Simulation summary

amorphous InGaZnO4 with a low mass density of 4.75 g cm⁻³, In atom (bonded to 5 O; 3.33 Å from the defect) at interstitial H (charge -1; as a hydroxyl; nearest metals Zn at 2.4 Å, In at 2.5 Å, Zn at 2.5 Å, Zn at 2.9 Å and Ga at 3.1 Å)
functional: HSE06 on r2SCAN geometries
remark: such values missed their lab check, which had only other elements; a learned potential made the glass; metals trap two of the electrons, and in HSE06 such forms are almost never as stable as charge +1
C_Q(¹¹⁵In): 230 MHz